Task: estimate the DFT-PBEsol result for an ultrathin sheet of TaSe$_{2}$.
Answer: a-axis lattice constant 3.421 Å, nearest-neighbor distance averaged over all atoms 2.587 Å, vertical height h between the lowest and highest atoms 3.341 Å, shortest Se nearest-neighbour distance 2.587 Å and maximum distance from Se to its first-shell neighbors 2.587 Å

Q: What does RPBE give for TlAlF$_{4}$ (space group P4/mmm, No. 123) (-1.5% uniaxial strain along [001])?
A: The elastic strain energy is 0.752 meV atom⁻¹ and the σ (uniaxial, tension positive) is -1.057 GPa.